First-principles data

We ran PBEsol on the ordered Mg<sub>0.25</sub>Zn<sub>0.75</sub>S (11-20) surface (space group P3m1) (5.7 Å film) and found that its surface formation energy is 0.5 J m⁻².
We ran PET-OMat-S (machine-learned potential) on Cl<sub>N</sub> (site 2 of 2) in NbTaN (space group P31m) (1 in 9) and found that its substitution energy is 5.0 eV.
We ran PBEsol on Pt4RuIrNi2Si8 (space group Cm) and found that its mass density is 10.60 g cm⁻³, its mean distance to the closest neighbouring atom is 2.366 Å, its a-axis lattice constant is 10.77 Å, its lattice parameter b is 6.942 Å, its unit-cell parameter c is 7.978 Å and its ∠(a, c) of the conventional cell is 131.9 deg.
We ran LDA on the (010) surface of Pt2GeSi (space group Pmc21) (17.9 Å film) and found that its mean distance to the closest neighbouring atom is 2.399 Å, its distance between the top and bottom atomic planes of the slab is 16.45 Å and its shortest interatomic contact is 2.317 Å.
When the (010) surface of TiMoP2 (space group Imm2) (6.6 Å film) is calculated with r2SCAN, the surface formation energy is 2.4 J m⁻².
We ran PBEsol on neutral V<sub>Pb</sub> in rock-salt PbSe (space group Fm-3m) (32-atom cell) and found that its largest atomic spin magnetic moment is 0.000 μ_B.
When NbPt2Si3 (space group Pmc21) is calculated with LDA, the density of states N(E) averaged over approximately E<sub>F</sub> ± 0.4 eV is 0.314 states/eV per atom.
We ran PBE+D3(BJ) on the (10-10) surface of TlSe (space group P63/mmc) (9.0 Å film) (remark: doubtful: it includes the strain energy of another functional's geometry) and found that its surface formation energy is 0.3 J m⁻².